Simulation summary

- HfO$_{2}$/SiO$_{2}$ dielectric stack on the (001) surface of Si$_{0.75}$Ge$_{0.25}$ constrained in plane to the Si lattice constant, Si atom (bonded to 3 O at 1.62 to 1.67 Å and 1 Si at 2.52 Å; 1.4 Å from the defect's centre; 2.4 Å into the amorphous SiO2 from the Si0.75Ge0.25/SiO2 interface at the channel's upper face) at an O vacancy (charge 0; 2.2 Å into the amorphous SiO2 from the Si0.75Ge0.25/SiO2 interface at the channel's upper face) in a stack: HSE06 ΔSCF (remark: atoms' shifts narrowly missed their lab check; one small model of the interface; the alloy is an ordered stand-in; the frozen core made Si's shifts 12% too large in test molecules) defect-induced shift in the Si 2p binding energy of the same atom -0.68 eV
- Si(001) with an overlayer of Si$_{3}$N$_{4}$, Si atom (bonded to 1 H at 1.51 Å and 3 Si at 2.33 to 2.37 Å; 1.3 Å into the Si from the interface) in a stack: HSE06 ΔSCF (remark: atoms' shifts narrowly missed their lab check; one small model of the interface; the frozen core made Si's shifts 12% too large in test molecules) Si 2p XPS peak shift towards higher binding energy from the average position inside the elemental silicon 0.13 eV